formula & symmetry & system & method & shortest Cd–N bond length, q = 0 [Å] & displacement of Cd from the lattice site in charge state 0 [Å] & shortest Cd–N bond length, q = -1 [Å] & displacement of Cd from the lattice site in charge state -1 [Å] \\
\hline
ordered Sc$_{0.125}$Al$_{0.875}$N & Cm & cadmium dopant on an aluminum site, ordered compound, not a random alloy, Wyckoff site 2a, 4 × N at d$_{avg}$ = 1.91 Å & DFT-r2SCAN & 2.17 & 0.13 & 2.18 & 0.08 \\